Calculated properties

SevenNet-0 (machine-learned potential) predicts that brookite (titanium dioxide) (+1% biaxial strain parallel to (001)) has an energy relative to the unstrained cell of 1.908 meV/atom and a mean in-plane stress, positive in tension of 2.727 GPa.
PET-MAD-S 1.6 (machine-learned potential) predicts that TaZn2 (space group P63/mmc) (+2% biaxial strain in the (0001) plane) has an energy relative to the unstrained cell of 9.111 meV/atom and a mean in-plane stress, positive in tension of 4.974 GPa.
MACE-MPA-0 (machine-learned potential) predicts that TiSi2TaC4 (space group #156) (uniaxial strain ∥ [0001]: +3%) has an energy relative to the unstrained cell of 10.04 meV/atom and a uniaxial stress, positive in tension of 8.747 GPa.
r2SCAN meta-GGA predicts that CdSbS2Br (space group #12) (uniaxial strain ∥ [100]: +1.5%) has an energy relative to the unstrained cell of 0.722 meV/atom and a uniaxial stress, positive in tension of 0.603 GPa.
BLYP gives wurtzite mercury sulfide (uniaxial strain ∥ [11-20]: -1.2%) an energy relative to the unstrained cell of 0.484 meV/atom and a uniaxial stress, positive in tension of -0.439 GPa.
PET-OMat-S+D3(BJ) (machine-learned potential) gives W5S6Se4 (space group Cm) (-2.4% biaxial strain in the (001) plane) an energy relative to the unstrained cell of 9.353 meV/atom and a mean in-plane stress, positive in tension of -3.619 GPa.
GGA-PBEsol gives Zn7S4Se3 (space group #160) (ε_biax = +2.4% in the (0001) plane, all other strains zero) an energy relative to the unstrained cell of 11.50 meV/atom and a mean in-plane stress, positive in tension of 3.742 GPa.
PET-OMAD-S (machine-learned potential) gives Lu2ScIn9 (space group #164) (-2.4% biaxial strain parallel to (11-20)) an energy relative to the unstrained cell of 8.198 meV/atom and a mean in-plane stress, positive in tension of -2.459 GPa.
GGA-PBE gives rutile-type zirconia (+1.2% biaxial strain parallel to (001)) an energy relative to the unstrained cell of 3.709 meV/atom and a mean in-plane stress, positive in tension of 3.676 GPa.
GGA-PBE predicts that CuAlSSe (space group R3m) (-0.75% biaxial strain in the (11-20) plane) has an energy relative to the unstrained cell of 0.525 meV/atom and a mean in-plane stress, positive in tension of -0.550 GPa.
GGA-PBE predicts that CaMg4Y (space group #187) (-1.6% biaxial strain parallel to (0001)) (remark: doubtful: it includes the strain energy of another functional's geometry) has an energy relative to the unstrained cell of 7.351 meV/atom.
GFN1-xTB (tight binding) gives In3AlN4 (space group C2/m) (+2% uniaxial strain along [010], other dimensions held) an energy relative to the unstrained cell of 3.459 meV/atom and a uniaxial stress, positive in tension of 4.007 GPa.
PBEsol+D3(BJ) predicts that 1T-tin diselenide (space group #164) (+2% biaxial strain parallel to (0001)) has an energy relative to the unstrained cell of 6.139 meV/atom and a mean in-plane stress, positive in tension of 1.743 GPa.
GGA-PBEsol gives In5P2As3 (space group #160) (ε_biax = +1.5% in the (11-20) plane, all other strains zero) an energy relative to the unstrained cell of 5.099 meV/atom and a mean in-plane stress, positive in tension of 1.977 GPa.
MACE-MPA-0 (machine-learned potential) predicts that ScInGa2O6 (space group #8) (+2% biaxial strain parallel to (001)) has an energy relative to the unstrained cell of 6.624 meV/atom and a mean in-plane stress, positive in tension of 4.275 GPa.
MACE-MPA-0 (machine-learned potential) gives SrCaHfIrO6 (space group I-4) (+2.25% uniaxial strain along [100], other dimensions held) an energy relative to the unstrained cell of 4.513 meV/atom and a uniaxial stress, positive in tension of 4.948 GPa.